Simulation summary

GaN (P63mc), P on N's site at the perfect basal screw dislocation, Burgers vector 1/3⟨11-20⟩, line along ⟨11-20⟩, core structure: shuffle set, in the middle of a six-membered ring, one defect per 12.7 Å of line / r²SCAN / nearest-neighbour distance of P in the bulk, charge state 0 2.20 Å / Löwdin charge of P in the bulk, charge state 0 -0.21 e / ΔV_rel (bulk, q = 0) 14.4 Å³
GeSe2 glass, one triplet O2 molecule, most stable site in a single supercell, center 3.32 Å from the nearest unperturbed host atom, shortest guest–host distance d(O–Se) = 3.17 Å, static / r²SCAN+rVV10 (remark: a learned potential made the glass; the search can miss sites where the gas takes an electron or reacts) / net Bader charge on the molecule -0.10 e / spin moment on the molecule normalized to the free-molecule value 0.97 / molecular bond length 1.232 Å / displacement of the most displaced atom of the amorphous host 0.13 Å / energy cost of deforming the glass 0.01 eV
V_O–N pair near the Al2O3/In0.5Ga0.5As(001) heterointerface, cation-terminated substrate, 0.1 Å from interface 1 into the In0.5Ga0.5As, whose upper (001) face is cation-terminated and abuts Al2O3 / HISS (remark: one site in one model; includes a wider rearrangement of the stack; not checked against measurements) / binding energy with respect to atomic N (positive = exothermic binding), q = +1 → +1 4.48 eV / binding energy with respect to atomic N (positive = exothermic binding), q = 0 → 0 3.58 eV / binding energy with respect to atomic N (positive = exothermic binding), q = -1 → -1 6.39 eV / N binding energy Eb (free-atom reference, EF at the In0.5Ga0.5As VBM, positive = bound) 4.21 eV / binding energy relative to an isolated N atom with the Fermi level at midgap of In0.5Ga0.5As (positive = bound) 3.79 eV / N removal energy referenced to the free atom at EF = Ev + Eg of In0.5Ga0.5As (positive if bound) 4.03 eV
a single Fe adatom at an A step (with a square microfacet) of Hf(0001) / transition-state theory on r²SCAN+rVV10 with PBEsol's prefactor (remark: this method missed its lab check on barriers; functionals disagree on its spin; the slab's magnetism may be an artefact) / single-path hop rate of a step-attached adatom along the step foot at 25 °C 1700 s⁻¹ / single-path hop rate of a step-attached adatom along the step foot at 100 °C 130000 s⁻¹ / single-path hop rate of a step-attached adatom along the step foot at 250 °C 1.9e+07 s⁻¹ / single-path hop rate of a step-attached adatom along the step foot at 400 °C 3.1e+08 s⁻¹
β-Si3N4(0001) with NH2 and NH coverages of 6.0 and 6.0 nm⁻², band of the wag of NH2 bonded to Hf (mixed with the torsion of NH2 bonded to Hf; 3 modes per cell) at the reacting site after the step N-HfCl(NH2)2* + NH3 → N-Hf(NH2)3* + HCl (earlier: HfCl4 binds at N-H and loses Cl as HCl, then NH3 replaces the grafted group's Cl with NH2, releasing HCl (twice)), simulation cell of 1.5 nm² / rev-vdW-DF2 (remark: not checked against measurements; the product may have lower forms; less sure, as it couples to atoms that were held) / infrared band strength per cell for out-of-plane polarisation 18 km/mol
wurtzite ZnO (P63mc), Rh on Zn's site, charge +2, spin 1/2, about Cs symmetry, nucleus: Zn with 4 O at 1.94 to 2.06 Å, 3.42 Å from the atom with the most spin, mean of 2 alike / PBEsol on HSE06 geometries / zinc-67 nuclear quadrupole coupling constant (NQCC) 21.6 MHz / site spin magnetisation (Voronoi-cell integration) 0.008 electrons
amorphous In-Zn oxide (In:Zn = 1:5), In atom (bonded to 5 O at 2.06 to 2.26 Å), defect-free, quenched sample 4 / LAK on r²SCAN geometries (remark: such values missed their lab check, which had only other elements; a learned potential made the glass) / ¹¹⁵In nuclear quadrupole coupling constant (C_Q) 117 MHz
amorphous In-Zn oxide (In:Zn = 1:1), In atom (bonded to 6 O; 3.33 Å from the defect) at interstitial H (charge -1; as H on metal; nearest metals Zn at 1.6 Å, Zn at 1.7 Å, In at 3.3 Å, Zn at 3.5 Å and In at 3.6 Å) / r²SCAN (remark: such values missed their lab check, which had only other elements; a learned potential made the glass; usually not the lowest form at this charge; the sign means little, as η is near 1) / ¹¹⁵In nuclear quadrupole coupling constant (C_Q) 208 MHz / asymmetry ηQ of the quadrupole coupling tensor 0.90
gaseous NiHBr, name: bromohydridonickel / G0W0@ωB97X-D3(BJ)//ωB97X-D3(BJ) (remark: not checked against measurements) / BE of occupied level 1 (levels counted from the highest, degeneracies grouped) 10.4 eV / BE of occupied level 2 (levels counted from the highest, degeneracies grouped) 10.6 eV / BE of occupied level 3 (levels counted from the highest, degeneracies grouped) 10.6 eV / BE of occupied level 4 (levels counted from the highest, degeneracies grouped) 11.1 eV / BE of occupied level 5 (levels counted from the highest, degeneracies grouped) 11.3 eV / BE of occupied level 6 (levels counted from the highest, degeneracies grouped) 12.2 eV
the aqueous reaction HCl + Cd(OH)(SeH)(H2O)2 → CdCl(OH)(H2O)2 + SeH2, undissociated molecules at 1 mol/L in pure water, no explicit solvent / ωB97M-V/C-PCM//B3LYP-D4 (remark: checked against only a few measurements) / reaction free energy at 25 °C -25.1 kJ mol⁻¹
amorphous HfO2 on an amorphous Al2O3 substrate, O atom (bonded to 1 Al at 1.77 Å and 2 Hf at 2.03 to 2.17 Å; 0.2 Å into the amorphous Al2O3 from the interface) in a stack / r²SCAN ΔSCF on HSE06 geometries (remark: atoms' shifts narrowly missed their lab check; one small model of the interface) / O 1s core-level shift with respect to the mean binding energy in the a-Al2O3 interior -0.70 eV
cluster of 3 Sb atoms on a 4H-SiC(0001) surface whose top-layer Si atoms are each terminated by a single H, best structure from the search, no reaction with the substrate / PBEsol (remark: the same calculation in r2SCAN+rVV10 missed its lab check) / cluster binding energy per atom with respect to atoms in vacuum (> 0 if bound) 2.09 eV
the reaction SiH3CH3* → CH3* + SiH3* on Ni/Si-terminated NiSi(111) precovered with 2.6 PF3 per nm², 1.16 nm² cell / rev-vdW-DF2 (remark: this method missed its lab check on clean surfaces' barriers; the clean surface was searched harder than the layer) / ΔETS relative to the clean surface (gas-phase reference for both) 0.18 eV
amorphous In-Zn-O with In:Zn = 5:1, In atom (neighbours O at 2.07, 2.14, 2.16 and 2.33 Å; H at 1.81 Å; nearest metal Zn at 3.30 Å; 1.81 Å from the defect) at an O vacancy holding two H (charge +2; as one H on metal and a hydroxyl; the missing O was bonded to 3 In; nearest metals In at 1.9 Å, In at 2.2 Å, In at 2.7 Å, In at 3.1 Å and In at 3.3 Å) / r²SCAN ΔSCF (remark: not checked against measurements; a learned potential made the glass; without the cell's charged background, about 0.2 eV higher per unit of positive charge) / In 3d BE shift vs. mean In BE of the defect-free film 0.62 eV
PtAl2 (Fm-3m, no. 225), solute V atoms, rich limits from the elemental reference phases or the onset of spontaneous vacancy formation, neglecting secondary compound phases / RPBE on r²SCAN geometries (remark: the same calculation in r2SCAN missed its lab check) / equilibrium activation energy Q for diffusion via Al vacancies in the Pt-rich limit, measured from its lowest-energy site 1.73 eV / equilibrium activation energy for diffusion by the Al vacancy mechanism, relative to its most stable site (Al-rich limit) 3.05 eV
Dy2O3 (Ia-3), interstitial B / r²SCAN with HSE06 band edges (remark: a lower state may be missing; the host's gap may be too narrow; 4f levels left out) / trap level Et − Ev (2-/0) 4.90 eV / trap depth Ec − Et (2-/0) 0.55 eV